Simulation summary

When CuAs2O4 (P42/mbc) is measured, a = 8.57 Å (trippkeite, X-ray powder diffraction). Calculations on trippkeite copper(II) metaarsenite with DFT-PBE yield a unit cell dimension a of 9.164 angstrom and a lattice constant c of 5.645 angstrom.